Calculated properties

| Crystal | Space group | Method | Result |
|---|---|---|---|
| K5Tl3O | Cmcm | r²SCAN | average QTAIM atomic volume of K 25.8 Å^3; average QTAIM atomic volume of Tl 49.7 Å^3; average QTAIM atomic volume of O 24.8 Å^3 |
| NpIr2B2C | I4/mmm | r²SCAN | average QTAIM atomic volume of Np 18.4 Å^3; average QTAIM atomic volume of Ir 17.2 Å^3; average QTAIM atomic volume of B 4.8 Å^3; average QTAIM atomic volume of C 13.5 Å^3 |
| Hf2TiB2 | Immm | r²SCAN | average QTAIM atomic volume of Hf 14.8 Å^3; average QTAIM atomic volume of Ti 12.1 Å^3; average QTAIM atomic volume of B 13.7 Å^3 |
| RhPdGe2 | Pmc21 | r²SCAN | average QTAIM atomic volume of Rh 16.6 Å^3; average QTAIM atomic volume of Pd 17.0 Å^3; average QTAIM atomic volume of Ge 14.4 Å^3 |
| K3CoBr6 | P21/c | r2SCAN+U+rVV10 | average QTAIM atomic volume of K 21.6 Å^3; average QTAIM atomic volume of Co 10.7 Å^3; average QTAIM atomic volume of Br 40.1 Å^3 |
| Pd5CuAg2 | I4/mmm | r²SCAN | average QTAIM atomic volume of Pd 16.0 Å^3; average QTAIM atomic volume of Cu 12.2 Å^3; average QTAIM atomic volume of Ag 14.9 Å^3 |
| SrMg6Zn3 | P21/m | r²SCAN | average QTAIM atomic volume of Sr 21.8 Å^3; average QTAIM atomic volume of Mg 11.4 Å^3; average QTAIM atomic volume of Zn 43.9 Å^3 |
| C24H32N2O4 | P-1 | r2SCAN+rVV10 | average QTAIM atomic volume of C 8.7 Å^3; average QTAIM atomic volume of H 6.3 Å^3; average QTAIM atomic volume of O 17.5 Å^3; average QTAIM atomic volume of N 11.4 Å^3 |
| LaTa2Fe9 | R-3m | r²SCAN | average QTAIM atomic volume of La 18.9 Å^3; average QTAIM atomic volume of Ta 16.1 Å^3; average QTAIM atomic volume of Fe 13.4 Å^3 |
| MgZrPt2Sb2 | I-42d | r²SCAN | average QTAIM atomic volume of Mg 6.1 Å^3; average QTAIM atomic volume of Zr 14.5 Å^3; average QTAIM atomic volume of Pt 27.4 Å^3; average QTAIM atomic volume of Sb 26.4 Å^3 |
| Cs2ZrBr4Cl2 | C2/m | r2SCAN+rVV10 | average QTAIM atomic volume of Cs 37.1 Å^3; average QTAIM atomic volume of Zr 12.3 Å^3; average QTAIM atomic volume of Br 36.8 Å^3; average QTAIM atomic volume of Cl 32.1 Å^3 |
| Ba2CuMo2F14 | C2/c | r2SCAN+U | average QTAIM atomic volume of Ba 23.9 Å^3; average QTAIM atomic volume of Cu 9.9 Å^3; average QTAIM atomic volume of Mo 10.6 Å^3; average QTAIM atomic volume of F 14.6 Å^3 |
| Sc4HfCu5 | P4/mmm | r²SCAN | average QTAIM atomic volume of Sc 11.6 Å^3; average QTAIM atomic volume of Hf 15.3 Å^3; average QTAIM atomic volume of Cu 21.5 Å^3 |
| CaBeB14 | Imma | r²SCAN | average QTAIM atomic volume of Ca 11.2 Å^3; average QTAIM atomic volume of Be 1.8 Å^3; average QTAIM atomic volume of B 7.8 Å^3 |
| Mg14NiCoO16 | Pmmm | r2SCAN+U | average QTAIM atomic volume of Mg 4.4 Å^3; average QTAIM atomic volume of Ni 8.6 Å^3; average QTAIM atomic volume of Co 8.8 Å^3; average QTAIM atomic volume of O 13.6 Å^3 |
| CaSnAs | P4/nmm | r2SCAN+rVV10 | average QTAIM atomic volume of Ca 14.5 Å^3; average QTAIM atomic volume of Sn 29.1 Å^3; average QTAIM atomic volume of As 36.6 Å^3 |
| Ti4TaFe | C2/m | r²SCAN | average QTAIM atomic volume of Ti 12.4 Å^3; average QTAIM atomic volume of Ta 24.1 Å^3; average QTAIM atomic volume of Fe 20.9 Å^3 |
| Sc4FeGa12 | Im-3m | r²SCAN | average QTAIM atomic volume of Sc 11.6 Å^3; average QTAIM atomic volume of Fe 14.0 Å^3; average QTAIM atomic volume of Ga 18.6 Å^3 |
| C6H8ClNO2 | P21/c | r2SCAN+rVV10 | average QTAIM atomic volume of C 9.5 Å^3; average QTAIM atomic volume of H 4.5 Å^3; average QTAIM atomic volume of O 16.0 Å^3; average QTAIM atomic volume of N 13.0 Å^3; average QTAIM atomic volume of Cl 34.4 Å^3 |
| Fr5HI4 | I4 | r2SCAN+rVV10 | average QTAIM atomic volume of Fr 48.2 Å^3; average QTAIM atomic volume of H 26.1 Å^3; average QTAIM atomic volume of I 62.8 Å^3 |
| K4TeO5 | I4 | r²SCAN | average QTAIM atomic volume of K 20.0 Å^3; average QTAIM atomic volume of Te 11.4 Å^3; average QTAIM atomic volume of O 17.5 Å^3 |
| Ti2PtIn | P4/mmm | r²SCAN | average QTAIM atomic volume of Ti 11.6 Å^3; average QTAIM atomic volume of Pt 25.5 Å^3; average QTAIM atomic volume of In 19.8 Å^3 |
| V6WCr5 | Cmmm | r²SCAN | average QTAIM atomic volume of V 11.2 Å^3; average QTAIM atomic volume of W 19.9 Å^3; average QTAIM atomic volume of Cr 13.7 Å^3 |
| CoPt4 | I4/m | r²SCAN | average QTAIM atomic volume of Co 9.9 Å^3; average QTAIM atomic volume of Pt 15.9 Å^3 |